{"formula": "TiGeSi", "sg": "F222", "case": "substitutional arsenic on the silicon site, 1 out of 12", "xc": "DFT (LDA)", "remark": "doubtful: it includes the strain energy of another functional's geometry", "substitution energy E_sub [eV]": -0.21}
{"formula": "Ga4TeSe3", "sg": "P3m1", "case": "Hg substituting for Ga (site 2 of 4), 1 in 16", "xc": "SevenNet-0+D3(BJ) (machine-learned potential)", "substitution energy E_sub [eV]": 1.09}
{"formula": "K4Na4AsPCl2", "sg": "Pm", "case": "substitutional selenium on the chlorine site (site 2 of 2), 1 out of 4", "xc": "DFT (r2SCAN)", "substitution energy E_sub [eV]": 0.58}
{"formula": "Ba2SnO4 (dibarium stannate)", "sg": "Pbam", "case": "substitutional indium on the tin site, 1 out of 4", "xc": "DFT (PBE)", "substitution energy E_sub [eV]": 1.89}
{"formula": "Ge3C5", "sg": "P-43m", "case": "substitutional silicon on the germanium site, 1 out of 24", "xc": "DFT (r2SCAN)", "substitution energy E_sub [eV]": -1.41}
{"formula": "Cu3Au-type PtCu3", "case": "substitutional iridium on the platinum site, 1 out of 8", "xc": "DFT (PBE)", "substitution energy E_sub [eV]": 1.16}
{"formula": "Al3PSb2", "sg": "I-4m2", "case": "Se substituting for P, 1 in 5", "xc": "SCAN", "remark": "doubtful: it includes the strain energy of another functional's geometry", "substitution energy E_sub [eV]": 0.56}
{"formula": "NbMoSe4", "sg": "P-6m2", "case": "Te substituting for Se (next to 3 Nb), 1 in 16", "xc": "PBE+D3(BJ)", "substitution energy E_sub [eV]": 0.78}